| Compound | Symmetry | System | Method | Remark | Result |
|---|---|---|---|---|---|
| IrIn | C2/m | (100) surface, film 6.5 angstroms in thickness | PBEsol | doubtful: the cells may differ in a second way, such as a distortion that only some of them made, so their differences needn't come from the stated change | work function φ 4.1 eV |
| Pb4SnSSe4 | I4/m | (110) surface, film 13.5 angstroms in thickness | HSE06 | - | calculated Eg (direct) 1.303 eV |
| NbOBrI2 | C2 | Sn replacing Nb (Sn_Nb), Sn doping level: 16.7% | rVV10 | doubtful | total spin magnetic moment of the cell 0.310 μB; max. atomic spin moment ms 0.035 μB |
| Sr2OPo | P4/nmm | - | PBEsol | - | heat of formation -2.2 eV atom⁻¹ |
| ordered CdS0.4Se0.2Te0.4 | Cm | neutral Se on the S site (Se_S) (site 1 of 2), vs. pure elements, 30 atoms/cell | N12 | doubtful: it includes the strain energy of another functional's geometry | E_f -0.1 eV |
| YHo2Cs3Se6 | C2/m | - | PET-OMat-S+D3(BJ) (machine-learned potential) | not the ground state | heat of formation -1.8 eV atom⁻¹ |
| Sr2Ga2Al | C2/m | - | PBEsol | - | calculated electronic band gap 0.0 eV |
| LaLuNb2O8 | P2 | F replacing O (F_O) (site 1 of 4), substitution level 1/16 | r2SCAN | doubtful: two programs disagree under PBEsol | calculated largest spacing between adjacent energy levels near the Fermi level 3.136 eV |
| V2WMo2 | R-3m | (10-11) surface, 3.6 Å film | HSE06 | doubtful: it includes the strain energy of another functional's geometry | surface energy γ 3.3 J/m2 |
| Au3AgSn3 | R-3 | (0001) surface, film 11.5 angstroms in thickness | HSE06 | doubtful: it includes the strain energy of another functional's geometry | surface energy γ 0.4 J/m2 |
| ordered Mg0.4Cd0.6Te | I-4m2 | (100) surface, film 6.9 angstroms in thickness | PBEsol+D3(BJ) | doubtful: it includes the strain energy of another functional's geometry | surface energy γ 0.6 J/m2 |
| TiPt4Se10 | P-3m1 | Al replacing Pt (Al_Pt) (site 1 of 2), substitution level 1/12 | r²SCAN+D3(BJ) | - | cell length a 3.691 Å; unit-cell edge length c 27.02 Å; doped-site bond distance d_avg, averaged over the 6 nearest neighbours 2.532 Å; change in average atomic volume -0.821 % |
| In7P6As | Imm2 | S replacing P (S_P) (site 3 of 3), substitution level 1/12 | BEEF-vdW | doubtful | ΔE_sub -0.1 eV |
| Cu2AlTeSe2 | Cmc21 | (100) surface, film 17.7 angstroms in thickness | MVS | - | work function φ 5.8 eV |
| CaSn4Se6 | - | (100)-oriented film, thickness t ≈ 9 Å (ordered-cell indices), Te substitution at the outermost Se sites | HSE06 | - | calculated electronic band gap 0.0 eV |
| BaAg5Ga2 | Immm | (010) surface, 3.8 Å film | HSE06 | - | work function φ 3.7 eV |
| LaNiAl4Ge2 | R-3m | (10-10) surface, film 5.9 angstroms in thickness | LDA | - | work function φ 4.1 eV |
| Pt3In8Ga | Pm-3m | Ni replacing Pt (Ni_Pt), substitution level 1/6 | r²SCAN+rVV10 | - | density of electronic states g(E) within roughly 0.4 eV on either side of the Fermi level 0.320 states/eV per atom |
| Mn5Si3-type Zr5Si3 | P63/mcm | Pb replacing Si (Pb_Si), Pb doping level: 16.7% | r²SCAN+SOC | - | density of electronic states g(E) within roughly 0.4 eV on either side of the Fermi level 0.513 states/eV per atom |
| LaIr2CoAl4 | R-3m | Rh replacing Ir (Rh_Ir), substitution level 1/8 | PBEsol | - | density of electronic states g(E) within roughly 0.4 eV on either side of the Fermi level 0.435 states/eV per atom |
| Zn2Cr3O8 | C2/m | Ga substituting for Zn, 1 in 4 | PBEsol | - | density of electronic states g(E) within roughly 0.4 eV on either side of the Fermi level 0.467 states/eV per atom; spin polarization around the Fermi energy 99.99 %; total spin magnetic moment of the cell 13 μB; max. atomic spin moment ms 1.935 μB |
| alpha-Ga4GeO8 | C2/m | Pb substituting for Ga (6-fold site), 1 in 8 | r2SCAN | - | cell length a 12.56 Å; lattice parameter b 3.068 Å; unit-cell edge length c 9.585 Å; doped-site bond distance d_avg, averaged over the 6 nearest neighbours 2.257 Å; change in average atomic volume 6.550 % |
| chromium sesquioxide (Cr2O3) | Immm | - | PBEsol | not the ground state | magnetic moment 1.2 μ_B/atom |
| Au5Cu3 | P4/mmm | (110) surface, film 10.0 angstroms in thickness | AM05 | - | work function φ 4.8 eV |
| Ti4TaRu5 | P4/mmm | - | r2SCAN | - | heat of formation -0.8 eV atom⁻¹ |
| LaNpAu4Ge4 | Cmmm | - | HSE06 | - | calculated electronic band gap 0.0 eV |
| PtNi6Zn2 | C2/m | - | BEEF-vdW | doubtful: it includes the strain energy of another functional's geometry | heat of formation -0.1 eV atom⁻¹ |
| FeNi6Ag | P4/mmm | Al replacing Fe (Al_Fe), substitution level 1/4 | r2SCAN | - | density of electronic states g(E) within roughly 0.4 eV on either side of the Fermi level 0.807 states/eV per atom; spin polarization around the Fermi energy -61.74 %; total spin magnetic moment of the cell 23.07 μB; max. atomic spin moment ms 3.082 μB |
| Ni6Fe4CoPt | P1 | - | BEEF-vdW | - | magnetic moment 1.4 μ_B/atom |
| Sc3SnO | P4/mbm | (100) surface, film 12.3 angstroms in thickness | HSE06 | - | calculated electronic band gap 0.0 eV |
| Pd4Au3Sn | I4/mmm | (100) surface, film 10.4 angstroms in thickness | HSE12s | - | density of electronic states g(E) within roughly 0.2 eV on either side of the Fermi level 0.225 states/eV per atom |
| ZrAu2 | I4/mmm | (100) surface, film 5.3 angstroms in thickness | r2SCAN | - | surface energy γ 1.8 J/m2 |